amorphous oxide with a metal composition of In:Ga:Zn = 1:1:2, Ga atom (bonded to 4 O; 3.60 Å from the defect) at an O vacancy holding one H (charge +1; as H on metal; the missing O was bonded to 1 In and 3 Zn; nearest metals Zn at 1.8 Å, In at 2.1 Å, Zn at 2.3 Å, Zn at 2.5 Å and Zn at 3.6 Å) by HSE06 on r²SCAN geometries (remark: such values missed their lab check; a learned potential made the glass; the sign means little, as η is near 1) => ⁷¹Ga C_Q -17.9 MHz
amorphous Ga2O3, Ga atom (bonded to 5 O; 3.90 Å from the defect) at interstitial H (charge -1; as a hydroxyl; nearest metals Ga at 2.3 Å, Ga at 2.5 Å, Ga at 2.6 Å, Ga at 2.9 Å and Ga at 3.2 Å) by HSE06 on r²SCAN geometries (remark: such values missed their lab check; a learned potential made the glass; metals trap two of the electrons, and in HSE06 such forms are almost never as stable as charge +1; includes a lasting rearrangement of the glass) => ⁷¹Ga C_Q -14.1 MHz
amorphous InGaO_x (In/Ga = 3/1), Ga atom (bonded to 5 O; 3.11 Å from the defect) at an O vacancy holding one H (charge +1; as H on metal; the missing O was bonded to 3 In and 1 Ga; nearest metals Ga at 1.7 Å, In at 2.2 Å, In at 2.5 Å, Ga at 3.3 Å and In at 3.4 Å) by HSE06 on r²SCAN geometries (remark: such values missed their lab check; a learned potential made the glass; the sign means little, as η is near 1) => ⁷¹Ga C_Q -13.4 MHz
amorphous oxide with a metal composition of In:Ga:Zn = 3:2:1, Ga atom (bonded to 4 O; 3.84 Å from the defect) at an O vacancy (charge +2; the missing O was bonded to 4 In; nearest metals In at 2.4 Å, In at 2.6 Å, In at 2.6 Å, In at 2.7 Å and Ga at 3.8 Å) by HSE06 on r²SCAN geometries (remark: such values missed their lab check; a learned potential made the glass) => ⁷¹Ga C_Q -14.2 MHz
amorphous phase of InGaZnO4 (3 K/ps quench), Ga atom (bonded to 4 O; 3.61 Å from the defect) at an O vacancy (charge +2; the missing O was bonded to 3 In; nearest metals In at 1.9 Å, In at 2.3 Å, In at 2.3 Å, Ga at 3.0 Å and Ga at 3.5 Å) by LAK on r²SCAN geometries (remark: such values missed their lab check; a learned potential made the glass) => ⁷¹Ga C_Q -22.8 MHz
amorphous In-Ga-Zn oxide (In:Ga:Zn = 2:3:1), Ga atom (bonded to 5 O at 1.90 to 1.97 Å), defect-free, quenched sample 1 by LAK on r²SCAN geometries (remark: such values missed their lab check; a learned potential made the glass) => ⁷¹Ga C_Q -13.8 MHz
amorphous oxide with a metal composition of In:Ga:Zn = 1:2:1, Ga atom (bonded to 5 O; to 4 O without the defect; 3.91 Å from the defect) at interstitial H (charge -1; as a hydroxyl; nearest metals In at 2.5 Å, In at 2.6 Å, In at 2.6 Å, Ga at 2.9 Å and In at 3.0 Å) by LAK on r²SCAN geometries (remark: such values missed their lab check; a learned potential made the glass; it may ionize in a larger cell; metals trap two of the electrons, and in HSE06 such forms are almost never as stable as charge +1; includes a lasting rearrangement of the glass) => ⁷¹Ga C_Q 13.4 MHz
amorphous oxide with a metal composition of In:Ga:Zn = 1:4:1, Ga atom (bonded to 4 O and 1 H; to 4 O without the defect; 1.66 Å from the defect) at interstitial H (charge -1; as H on metal; nearest metals Ga at 1.6 Å, Ga at 1.7 Å, Ga at 2.9 Å, Ga at 3.1 Å and Ga at 3.2 Å) by DFT (r2SCAN) (remark: such values missed their lab check; a learned potential made the glass; usually not the lowest form at this charge) => ⁷¹Ga C_Q 15.9 MHz, ηQ 0.17
amorphous oxide with a metal composition of In:Ga:Zn = 1:1:4, Ga atom (bonded to 4 O; 3.85 Å from the defect) at an O vacancy (charge 0; the missing O was bonded to 1 In and 3 Zn; nearest metals Zn at 1.5 Å, Zn at 1.7 Å, In at 1.9 Å, Zn at 2.5 Å and Zn at 3.6 Å) by DFT (r2SCAN) (remark: such values missed their lab check; a learned potential made the glass) => ⁷¹Ga C_Q -16.2 MHz, ηQ 0.74
amorphous In-Ga-Zn oxide (In:Ga:Zn = 4:1:1), Ga atom (bonded to 4 O at 1.83 to 1.98 Å), defect-free, quenched sample 4 by DFT (r2SCAN) (remark: such values missed their lab check; a learned potential made the glass) => ⁷¹Ga C_Q -24.8 MHz, ηQ 0.74
amorphous InGaO_x (In/Ga = 1/1), Ga atom (bonded to 4 O at 1.82 to 1.96 Å), quenched sample no. 1, free of defects by r²SCAN with semicore states (remark: such values missed their lab check; a learned potential made the glass) => ⁷¹Ga C_Q 25.8 MHz
amorphous oxide with a metal composition of In:Ga:Zn = 1:3:6, Ga atom (bonded to 4 O; 3.69 Å from the defect) at an O vacancy holding one H (charge +1; as H on metal; the missing O was bonded to 1 Ga and 2 Zn; nearest metals Ga at 1.8 Å, Zn at 1.9 Å, Zn at 2.3 Å, Zn at 2.6 Å and Ga at 3.3 Å) by HSE06 on r²SCAN geometries (remark: such values missed their lab check; a learned potential made the glass) => ⁷¹Ga C_Q -7.7 MHz
amorphous oxide with a metal composition of In:Ga:Zn = 3:1:2, Ga atom (bonded to 4 O; 3.75 Å from the defect) at interstitial H (charge -1; as a hydroxyl; nearest metals In at 2.7 Å, In at 2.8 Å, In at 2.8 Å, Ga at 2.9 Å and Zn at 3.3 Å) by HSE06 on r²SCAN geometries (remark: such values missed their lab check; a learned potential made the glass; it may ionize in a larger cell; metals trap two of the electrons, and in HSE06 such forms are almost never as stable as charge +1) => ⁷¹Ga C_Q 12.7 MHz
amorphous GaZnO_x (Ga/Zn = 5/1), Ga atom (bonded to 5 O; 3.61 Å from the defect) at interstitial H (charge +1; as a hydroxyl; nearest metals Ga at 2.4 Å, Ga at 2.6 Å, Ga at 2.6 Å, Ga at 2.8 Å and Ga at 3.4 Å) by DFT (r2SCAN) (remark: such values missed their lab check; a learned potential made the glass; includes a lasting rearrangement of the glass) => ⁷¹Ga C_Q 14.9 MHz, ηQ 0.49
amorphous InGaO_x (In/Ga = 1/2), Ga atom (bonded to 5 O at 1.87 to 2.07 Å), quenched sample no. 1, free of defects by r²SCAN with semicore states (remark: such values missed their lab check; a learned potential made the glass) => ⁷¹Ga C_Q 19.1 MHz
amorphous oxide with a metal composition of In:Ga:Zn = 1:3:2, Ga atom (bonded to 4 O; 3.78 Å from the defect) at an O vacancy (charge +2; the missing O was bonded to 1 In and 2 Ga; nearest metals Ga at 2.2 Å, In at 2.6 Å, Ga at 3.0 Å, Zn at 3.4 Å and In at 3.5 Å) by DFT (r2SCAN) (remark: such values missed their lab check; a learned potential made the glass; includes a lasting rearrangement of the glass) => ⁷¹Ga C_Q -7.2 MHz, ηQ 0.61